First-principles data

Crystal  Space group  Method  Bulk over shear modulus  Longitudinal sound speed [km/s]  Transverse sound speed [km/s]  Mean sound speed [km/s]  Debye temperature [K]  Minimum lattice thermal conductivity [W/(m K)]
CeLi₂Rb₂Se₄  C2/m  r²SCAN+rVV10  1.75  3.56  2.03  2.25  222  0.47